{"compound": "wurtzite GaN with Ca on 16.7% of the cation sites and Zr on 16.7% of the cation sites", "system": "(0001) film at 0% biaxial strain, one quasi-random Ga32Ca8Zr8N48 cell, lowest unconstrained path found for polarization reversal in 48 formula units", "method": "HSE06 on r2SCAN+rVV10 geometries", "remark": "not checked against measurements", "polarization switching barrier [meV per formula unit]": 59.2}
{"compound": "the reaction CH3C(O)CHC(CH2)O* → CH3C(O)CHCCH2* + O* on Si-terminated PtSi(011) (axes b < a < c) precovered with 15.8 Si per nm²", "system": "1.58 nm² cell", "method": "rev-vdW-DF2", "remark": "this method missed its lab check on clean surfaces' barriers; the surface itself rearranges; the layer rearranges into a higher form than its reference, and a lower one may exist; the search may have missed a lower arrangement of the layer; the barrier may be too low, as DFT didn't follow the whole path; the clean surface was searched harder than the layer", "difference in gas-referenced transition-state energy between the covered and clean surfaces (covered − clean) [eV]": -0.25}
{"compound": "perovskite SrZrO3 with 2 Ga for Zr and 1 O vacancy in 8 formula units", "system": "lowest arrangement found, stress-free, space group Amm2, pseudocubic axes a ≤ b ≤ c", "method": "PBEsol on r2SCAN+rVV10 geometries", "remark": "not checked against measurements", "average Born effective charge of Sr along the a axis [e]": 2.51, "mean strontium dynamical effective charge along the b axis [e]": 2.51, "average dynamical effective charge of strontium in the c direction [e]": 2.51, "average Born effective charge of Zr along the a axis [e]": 5.70, "mean zirconium dynamical effective charge along the b axis [e]": 5.70, "average dynamical effective charge of zirconium in the c direction [e]": 5.92}
{"compound": "bare MgO(100)", "system": "surface Mg atom (bonded to 5 O, and to C of the adsorbate; 0.2 Å above the adsorbate-free surface's top heavy atom) beside intact adsorbed hexafluorobutadiene, coverage 0.71 per nm²", "method": "PBEsol ΔSCF on r2SCAN+rVV10 geometries", "remark": "its lab check passed, but had no case like this; its calibration, in a metal, may not carry over; at best metastable, as a reacted form is lower", "Mg 2p3/2 binding energy (referenced to the vacuum level of the adsorbate-free surface, calibrated to one measured line) [eV]": 53.71}
{"compound": "amorphous Ga-Zn oxide (Ga:Zn = 1:2)", "system": "O atom (of a hydroxyl; neighbours Ga at 1.92 Å (which has 4 O), Zn at 2.01 Å (4 O), Zn at 2.28 Å (5 O); H at 1.025 Å; 1.02 Å from the defect) at interstitial H (charge +1; as a hydroxyl; nearest metals Ga at 2.2 Å, Ga at 2.4 Å, Zn at 2.5 Å, Zn at 2.7 Å and Zn at 2.9 Å)", "method": "r²SCAN", "remark": "not checked against measurements; a learned potential made the glass; without the cell's charged background, about 0.2 eV higher per unit of positive charge; with the core hole its sign may differ", "initial-state O 1s core-level binding energy shift relative to the O average in the defect-free film [eV]": 0.64, "initial-state chemical shift of the O 1s XPS binding energy from the same atom's defect-free value [eV]": 1.44}
{"compound": "gas-phase HfH2Cl2···BH3 adduct formed prior to ligand exchange to HfH3Cl and BH2Cl", "system": "spin-zero state", "method": "PBE0-D3(BJ)//ωB97X-D3(BJ)", "remark": "not checked against measurements", "ΔH_298 with respect to the isolated reactants [kJ/mol]": -244.4}
{"compound": "intermediate local minimum on the PES of the gas-phase insertion RuCl2(CO)3 + SiCl2 → Ru(SiCl3)Cl(CO)3", "system": "singlet spin state, old bonds retained alongside the new", "method": "r2SCAN-D4//ωB97X-D3(BJ)", "remark": "not checked against measurements", "ΔH_298 with respect to the isolated reactants [kJ/mol]": -237.9}
{"compound": "AlN(10-10) with 1 ML of NH2 on Al and 1 ML of H on N (1 ML = one per top-layer atom of that element)", "system": "F atom (bonded to Al of the surface; accepting an H bond from N) of reacted WF6 (split into F5H2NW (with NH2 from the slab, on N) and F (on Al)), adsorbed at a surface density of 1.08 × 10¹⁴ per cm²", "method": "r2SCAN ΔSCF on r2SCAN+rVV10 geometries", "remark": "its lab check passed, but had no case like this; other products may be lower", "F 1s binding energy (referenced to the vacuum level of the adsorbate-free surface, calibrated to one measured line) [eV]": 689.06}
{"compound": "protolytic elimination of HCl from SiCl4 + (CH3)2NNH2 to form SiCl3NHN(CH3)2 in the gas phase", "method": "PBE0-D3(BJ)//ωB97X-D3(BJ)", "remark": "the same calculation in ωB97M-V missed its lab check on activation energies", "ΔH‡(298 K) relative to separated reactants on the singlet surface [kJ/mol]": 60.5}
{"compound": "purple plague", "space_group": "Fm-3m, No. 225", "system": "Ar trapped at a vacancy of Au, 8 Al neighboring Ar, counting the cost of forming the Au vacancy, chemical potentials from gas-phase Ar and elemental Au", "method": "PBEsol on rescaled r2SCAN geometries", "remark": "not checked against measurements", "solution energy E_sol excluding zero-point energy [eV]": 6.80, "zero-point-corrected dissolution energy (zero-point term from r²SCAN) [eV]": 6.82}
{"compound": "Si-Si bond cleavage in Si(SiH3)2(OH)-SiH3 (a cluster model of silicon) by OH⁻ in aqueous solution", "system": "with 4 extra explicit water molecules and 1 M etchant, via an associative route", "method": "LC-ωPBE-D3(BJ)/SMD//B3LYP-D4", "remark": "this method missed its lab check", "free energy of the pre-reaction complex with respect to the isolated reactants at 25 °C [kJ/mol]": -11.4, "ΔG‡(TS1) vs. separated reactants (Si–O formation + H transfer, 25 °C) [kJ/mol]": 26.4, "Gibbs free energy of the first intermediate (adduct) relative to the separated reactants at 25 °C [kJ/mol]": 22.0, "free energy of the second transition state (Si–Si bond breaking) with respect to the isolated reactants at 25 °C [kJ/mol]": 44.6, "Gibbs free energy of the second intermediate (bond cleaved, new group on the central atom) relative to the separated reactants at 25 °C [kJ/mol]": 22.2, "G(TS3, H transfer) − G(isolated reactants) at 25 °C [kJ/mol]": 22.6}
{"compound": "surface formed by adsorbing HCl on bare rutile GeO2(110) at an areal density of 3.7 nm⁻²", "system": "reaction HCl(g) → HCl(surface, split or whole), surface unit cell of 1.07 nm²", "method": "RPBE//r2SCAN+rVV10", "remark": "not checked against measurements; sensitive to the slab's thickness", "cumulative average reaction energy up to this coverage, starting from zero [eV]": -0.68, "mean energy change of the reaction on going from 2.8 nm⁻² to this coverage [eV]": -0.03}
{"compound": "zinc-blende GaAs", "space_group": "F-43m", "system": "O on As's site next to Te on As's site, charge +1, spin 1/2, about C1 symmetry", "method": "DD-PBE0 on HSE06 geometries", "remark": "this charge is never the stable one", "net spin magnetization summed over all As sites [electrons]": 0.33, "net spin magnetization summed over all Ga sites [electrons]": 0.58, "net spin magnetization summed over all O sites [electrons]": 0.08, "net spin magnetization summed over all Te sites [electrons]": 0.01}
{"compound": "the aqueous equilibrium [B(OH)4]⁻ + C6H8O7 ⇌ [B(C6H5O7)(OH)]⁻ + 3 H2O", "system": "ligand, in any protonation state: citrate", "method": "PBE0-D3(BJ)/SMD//B3LYP-D4 with no outer waters", "remark": "not checked against measurements, and ωB97M-V/SMD's mean absolute error on binding constants is 9.3 log units", "base-10 logarithm of the equilibrium constant at 25 °C": 16.4}
{"compound": "the third intermediate in the aqueous cleavage of the Si-N bond of Si(NH2)2(OH)-N(SiH3)2 (a cluster model of silicon nitride) by HF with H3PO4", "system": "3 further explicit waters, etchant at 1 mol/L, its parts already together, associative path; at this point: adduct", "method": "B3LYP-D4/C-PCM", "Si–N(leaving group) distance [angstrom]": 1.815, "new Si–F bond length [angstrom]": 1.714, "angle between the newly bound group and the leaving group at the reaction center [degrees]": 93}
{"compound": "Mo", "space_group": "Im-3m", "system": "Cl-N pair (Cl on Mo's site and interstitial N), 108-site supercell, 2.41 Å apart, sharing no host neighbours, N beside 5 Mo", "method": "r²SCAN", "minimum N-Mo distance [angstrom]": 1.98}
{"compound": "orthorhombic Sb2Se3", "space_group": "Pnma", "system": "Bi on Se's site, on the 4c site with 3 Sb neighbours at a mean 2.87 Å", "method": "r2SCAN+rVV10 with HSE06 band edges", "remark": "a further charge may be stable; this method missed its lab check", "lowest stable defect charge state [e]": -1}
{"compound": "molybdenum disulfide", "system": "recoiling Mo atom, 2H polytype (6 S neighbours), 150-atom box at 0 K on the r2SCAN+rVV10 lattice, knock-on velocity parallel to [-0.32 1 -0.68 -0.47], 16° from head-on at a bonded neighbour, clearing the S atom 2.3 Å ahead by 0.7 Å", "method": "r2SCAN molecular dynamics", "peak displacement of the struck atom (24.8 eV recoil) [angstrom]": 4.43}
{"compound": "protolytic elimination of HCl from MoCl3F + HF to form MoCl2F2 in the gas phase", "method": "ωB97M-V//ωB97X-D3(BJ)", "Eckart tunneling coefficient of the highest-lying transition state at 100 °C": 1, "Eckart tunneling coefficient of the highest-lying transition state at 200 °C": 1, "Eckart tunneling coefficient of the highest-lying transition state at 300 °C": 1, "Eckart tunneling coefficient of the highest-lying transition state at 400 °C": 1}
{"compound": "m-zirconia", "system": "Hf-Y pair (Hf_Zr–Y_Zr), charge +1, spin 1, about C1 symmetry, nucleus: Y with 7 O at 2.17 to 2.37 Å, part of the defect, 2.37 Å from the atom with the most spin", "method": "PBEsol on HSE06 geometries", "net unpaired spin inside the atomic Voronoi polyhedron [electrons]": -0.005}
{"compound": "amorphous InGaZnO4 with a low mass density of 5.24 g cm⁻³", "system": "Ga atom (bonded to 3 O and 1 H; to 4 O without the defect; 1.43 Å from the defect) at an O vacancy with one H 2.1 Å away (charge -1; as H on metal; the missing O was bonded to 2 Ga and 1 Zn; the metals nearest to the vacant site are Ga at 1.4 Å, Ga at 1.4 Å, Zn at 1.9 Å, Ga at 3.8 Å and In at 3.8 Å)", "method": "LAK on r2SCAN geometries", "remark": "such values missed their lab check; a learned potential made the glass; metals trap two of the electrons, and in HSE06 such forms are almost never as stable as charge +1", "⁷¹Ga quadrupole coupling constant (C_Q) [MHz]": -12.3}
{"compound": "vanadium", "space_group": "Im-3m, No. 229", "system": "(100) slab, slab t = 16.4 Å, (1×1) relaxed, layer spacing at cut d = 1.49 Å, V site 1.31 Å below top atom", "method": "r²SCAN", "remark": "r2SCAN probably overstates the clean faces' magnetism", "outward displacement from the ideal bulk position [angstrom]": 0.02, "in-plane displacement from the bulk position [angstrom]": 0.00, "net Bader charge [e]": -0.02, "nearest-neighbor V-V distance [angstrom]": 2.484, "magnetic moment on the atom [μB]": 0.30}
{"compound": "Si-C scission in Si(OH)2F-CH2SiH3 by 2HF in water (SiC or SiCO cluster model)", "system": "3 additional explicit water molecules, 1 M preassociated etchant, associative pathway", "method": "PBE0-D3(BJ)/SMD//B3LYP-D4", "remark": "this method missed its lab check", "free energy of the pre-reaction complex with respect to the isolated reactants at 25 °C [kJ/mol]": 17.7, "Gibbs free energy of the first transition state (Si-F bond formation) relative to the separated reactants at 25 °C [kJ/mol]": 56.6, "Gibbs free energy of the first intermediate (adduct) relative to the separated reactants at 25 °C [kJ/mol]": 33.8, "Gibbs free energy of TS2 (Si–F bond formation and 3 H transfers) relative to the separated reactants at 25 °C [kJ/mol]": 109.5, "Gibbs free energy change from the separated reactants to the second intermediate, an adduct, at 25 °C [kJ/mol]": 37.2, "Gibbs energy of the third transition state relative to the separated reactants (Si-C breaking and H transfer, 25 °C) [kJ/mol]": 143.8}
{"compound": "unpassivated Si(111) surface in the 2×2 adatom–rest-atom structure", "system": "surface Si atom (bonded to 3 Si, and to Cl of the adsorbate; 0.2 Å above the adsorbate-free surface's top heavy atom) beside reacted HCl (split into Cl (on Si) and H (on Si)), adsorbed at a surface density of 0.65 × 10¹⁴ per cm²", "method": "r2SCAN on r2SCAN+rVV10 geometries", "remark": "the real surface's full reconstruction is left out; other products may be lower", "ground-state Bader charge of Si [e]": 0.73, "net Bader charge of the core-ionized silicon atom, core-hole charge included [e]": -0.19}